Calculated properties

orthorhombic titanium disilicide (#70), freestanding 3.09 nm thick membrane with (010) surface orientation, made, with a the shortest axis and c the longest, 45 atomic layers, both faces Si-terminated and cut 0.72 Å above the next Ti layer, 300 K, current along [100], by projection on atomic spheres
functional: r²SCAN
ballistic conductance projected onto layer 37 from the top (Si), normalised to the total: 0.5 %
ballistic conductance projected onto layer 38 from the top (Ti), normalised to the total: 5.1 %
ballistic conductance projected onto layer 39 from the top (Si), normalised to the total: 0.8 %
ballistic conductance projected onto layer 40 from the top (Si), normalised to the total: 0.6 %
ballistic conductance projected onto layer 41 from the top (Ti), normalised to the total: 5.5 %
ballistic conductance projected onto layer 42 from the top (Si), normalised to the total: 0.6 %

orthorhombic nickel monosilicide (#62), freestanding 1.28 nm thick membrane with (100) surface orientation, made, 20 atomic layers, both faces Si-terminated and cut 0.87 Å above the next Ni layer, with 5.4 N atoms/nm² adsorbed in an ordered layer on the top face, 300 K, current along [010], by projection on atomic spheres
functional: r²SCAN
remark: partly reconstructed from the ideal cut; magnetic here, unlike the bulk, perhaps spuriously; functionals differ widely on its moments
ballistic conductance projected onto layer 18 from the top (Ni), normalised to the total: 9.0 %
ballistic conductance projected onto layer 19 from the top (Ni), normalised to the total: 10.4 %
ballistic conductance projected onto layer 20 from the top (Si), normalised to the total: 2.9 %

MoSi2 (I4/mmm), free-standing 0.59 nm thick (101) film, 6 atomic layers, both faces Si-terminated and cut 0.99 Å above the next Mo layer, with 7.4 N atoms/nm² adsorbed in an ordered layer on the top face, 300 K, current along [010], by projection on atomic spheres
functional: r²SCAN
remark: partly reconstructed from the ideal cut; magnetic here, unlike the bulk, perhaps spuriously; functionals differ widely on its moments
ballistic conductance projected onto layer 6 from the top (Si), normalised to the total: 9.1 %

hexagonal tantalum disilicide (#180), freestanding 0.78 nm thick membrane with (10-11) surface orientation, made, 20 atomic layers, both faces Si-terminated and cut 0.67 Å above the next Si layer, 300 K, current along [1-210], by projection on atomic spheres
functional: r²SCAN
ballistic conductance projected onto layer 13 from the top (Si), normalised to the total: 1.5 %
ballistic conductance projected onto layer 14 from the top (Ta), normalised to the total: 8.0 %
ballistic conductance projected onto layer 15 from the top (Ta), normalised to the total: 10.0 %
ballistic conductance projected onto layer 16 from the top (Ta), normalised to the total: 12.3 %
ballistic conductance projected onto layer 17 from the top (Si), normalised to the total: 1.5 %
ballistic conductance projected onto layer 18 from the top (Si), normalised to the total: 2.6 %

cubic molybdenum (#229), freestanding 4.91 nm thick membrane with (110) surface orientation, made, 22 atomic layers, 300 K, current along [1-1-1], by projection on atomic spheres
functional: r²SCAN
relative contribution of atomic layer 7 from the top to the ballistic conductance: 4.3 %
relative contribution of atomic layer 8 from the top to the ballistic conductance: 4.4 %
relative contribution of atomic layer 9 from the top to the ballistic conductance: 4.4 %
relative contribution of atomic layer 10 from the top to the ballistic conductance: 4.4 %
relative contribution of atomic layer 11 from the top to the ballistic conductance: 4.4 %
relative contribution of atomic layer 12 from the top to the ballistic conductance: 4.4 %